Simulation summary

Within PET-OMat-S (machine-learned potential), Hg4Se2STe (I-42m) (remark: without LO-TO splitting) is found to have a top optical phonon of 213 cm-1.

Within DFT-PBEsol, Ga1 Pd6 (R$\bar{3}$) (remark: without LO-TO splitting) is found to have a top optical phonon of 225 cm-1.